Simulation summary

With r2SCAN, we obtain for an O atom (bonded to 1 In, 1 Ga and 2 Zn; 3.94 Å from the defect) at an O vacancy holding one H (charge -1; as H on metal; the missing O was bonded to 2 In, 1 Ga and 1 Zn; nearest metals Ga at 1.9 Å, Zn at 1.9 Å, In at 2.1 Å, In at 2.3 Å and In at 3.7 Å) in amorphous phase of In-Ga-Zn-O with 3:1:2 cation stoichiometry (remark: such values missed their lab check; a learned potential made the glass; metals trap two of the electrons, and in HSE06 such forms are almost never as stable as charge +1) a quadrupole coupling C_Q of ¹⁷O of -2.93 MHz and a field-gradient asymmetry η of 0.65.
Calculations on one H2O molecule in amorphous carbon hydrogenated to 36 at.% H (model composition C96H54) (at one cell's lowest site, centred 2.59 Å from the nearest atom of the undisturbed glass, closest contact H to H 2.25 Å, at rest) with r2SCAN+rVV10 (remark: the glass is a bond-switching model; for the intact gas, which may also react with the glass) yield a harmonic wavenumber of the guest with the glass held still (7th highest mode) of 90 cm-1, a harmonic wavenumber of the guest with the glass held still (8th highest mode) of 80 cm-1 and a harmonic wavenumber of the guest with the glass held still (9th highest mode) of 40 cm-1.
With transition-state theory on rev-vdW-DF2//r2SCAN+rVV10, we obtain for the reaction [C4H7O]* + Ru(tmm)(CO)3 → [C4H7O]Ru(tmm)(CO)2* + CO (Ru(tmm)(CO)3 = tricarbonyl(trimethylenemethane)ruthenium) at a full inhibitor layer of butanal (bound by butanal → C4H7O* + ½ H2; 5.6 per nm²) on pristine TiN(100) (1.78 nm² cell, gas at 10 Pa) (remark: not checked against measurements; an unconfirmed saddle; with estimated vibrations) a log10 of the reverse rate constant in s⁻¹ (250 °C) of 9.9 and a log10 of the reaction probability per collision (250 °C) of -33.1.
With ωB97M-V//ωB97X-D3(BJ), we obtain for the gas-phase dissociative ionization e⁻ + ZrCl3(OtBu) → ZrCl2(OtBu) + Cl⁺ + 2 e⁻ (remark: not checked against measurements) a thermochemical threshold energy at 0 K of 17.99 eV.
With r2SCAN, we obtain for Cl on a Si site at the Σ5 (210)[001] symmetric tilt grain boundary of CaF2-type NiSi2 (substituting on the most open Si site, one solute atom per 1.30 nm²) (remark: not checked against measurements) a segregation energy from a substitutional site in bulk NiSi2 (negative if bound) of -1.53 eV.
Calculations on O_i in β-silicon nitride (in its lowest form at each charge) with r2SCAN (remark: not checked against measurements) yield a relaxation volume (charge +1, Fermi level at the valence band top) of 10.3 Å³ and a relaxation volume (charge +1, Fermi level at the conduction band bottom) of 12.6 Å³.
Calculations on MoO2Cl adsorbed on the Mo(111) surface with rev-vdW-DF2 (remark: this method missed its lab check on binding energies) yield a harmonic free energy of adsorption at 10 Pa (200 °C) of -5.43 eV, a harmonic free energy of adsorption at 10 Pa (300 °C) of -5.12 eV and a harmonic free energy of adsorption at 10 Pa (400 °C) of -4.81 eV.
With r2SCAN, we obtain for rhombohedral Pd3Tl2S2 (R-3m, No. 166) a lattice constant a (hexagonal axes) of 5.884 Å and a lattice constant c (hexagonal axes) of 14.173 Å.
Calculations on IrH(PF3)4 adsorbed on Si-terminated IrSi(011) (axes b < a < c) with detailed balance with unit sticking on r2SCAN+rVV10//rev-vdW-DF2 (remark: the same calculation in rev-vdW-DF2 missed its lab check on binding energies) yield a log10 of the desorption rate constant in s⁻¹ (200 °C) of 6.5, a log10 of the desorption rate constant in s⁻¹ (300 °C) of 8.6 and a log10 of the desorption rate constant in s⁻¹ (400 °C) of 10.1.
Calculations on P_Mg in magnesium oxide (charge +3, no free-carrier scattering) with HSE06 (partly with r2SCAN force constants) + T-matrix and Boltzmann transport (remark: the same calculation in r2SCAN missed its lab check on dopants that give free carriers; the defect's scattering is probably a little low) yield a lattice thermal conductivity at 300 K (1e17 defects/cm³) of 54.8 W/(m K), a lattice thermal conductivity at 300 K (1e18 defects/cm³) of 54.7 W/(m K), a lattice thermal conductivity at 300 K (1e19 defects/cm³) of 53.0 W/(m K), a lattice thermal conductivity at 300 K (1e20 defects/cm³) of 43.2 W/(m K) and a lattice thermal conductivity at 300 K (1e21 defects/cm³) of 24.9 W/(m K).
Calculations on gaseous XeF3 (name: xenon trifluoride) with ωB97M-V//ωB97X-D3(BJ) (remark: not checked against measurements) yield an adiabatic ionization energy of 10.80 eV, a vertical electron affinity of 3.72 eV, an adiabatic electron affinity of 4.19 eV and an anion vertical detachment energy of 4.51 eV.
Calculations on the gas-phase dissociative electron attachment e⁻ + GeCl3(dmp) → GeCl3 + dmp⁻ (dmp: 3-dimethylaminopropyl) with PBE0-D3(BJ)//ωB97X-D3(BJ) (remark: not checked against measurements) yield a thermochemical threshold energy at 0 K of 3.39 eV.
Calculations on a free-standing 0.68 nm thick (111) film of Pt (Fm-3m) (3 atomic layers, 300 K, current along [1-21]) with PBEsol (remark: not checked against measurements) yield a ballistic conductance per width (Fermi level shifted by -0.2 eV) of 17.9 G₀/nm, a ballistic conductance per width (Fermi level shifted by -0.1 eV) of 18.1 G₀/nm, a ballistic conductance per width (Fermi level shifted by +0.1 eV) of 14.3 G₀/nm and a ballistic conductance per width (Fermi level shifted by +0.2 eV) of 14.1 G₀/nm.
With HSE06 on r2SCAN+rVV10 geometries, we obtain for polar orthorhombic (Pca21) HfO2 with Gd on 3.12% of the cation sites and F on 1.56% of the anion sites (stress-free, one quasi-random Hf31GdO63F cell, uniform polarization reversal through the tetragonal structure) (remark: not checked against measurements) a switching barrier of 76.7 meV per formula unit.
Calculations on cubic gold (Fm-3m, No. 225) (in shear on (110) along [001], other stresses relaxed) with r2SCAN yield a lowest phonon frequency (over a small supercell's wavevectors without the translations, negative if imaginary, at 7% shear strain) of 1.09 THz.
With transition-state theory on HSE06-D3(BJ)//r2SCAN+rVV10, we obtain for the reaction [C4H11O3Si]* + Ru(tmm)(CO)3 → [C4H11O3Si]Ru(tmm)(CO)2* + CO (Ru(tmm)(CO)3 = tricarbonyl(trimethylenemethane)ruthenium) at a full inhibitor layer of butyltrihydroxysilane (bound by Si(nBu)(OH)3 → SiC4H11O3* + H*; 2.8 per nm²) on methylated amorphous SiO2 with 2.8 Si-CH3/nm² and 1.4 OH/nm² (model of SiOCH) (1.45 nm² cell, gas at 10 Pa) (remark: not checked against measurements; an unconfirmed saddle; one patch of a glass that a learned potential made; the slab may have a lower form; with estimated vibrations) a Arrhenius activation energy of the reaction from the adsorbed state (250 °C) of 1.91 eV, a log10 of the rate constant of the reaction from the adsorbed state in s⁻¹ (250 °C) of -5.3, a log10 of the reverse rate constant in s⁻¹ (250 °C) of 7.5 and a log10 of the reaction probability per collision (250 °C) of -18.3.